Simulation summary

Q: What does DFT-HSE06 give for LaAgPt₂Al₂ in Cccm?
A: The mean atomic volume is 19 Å3/atom.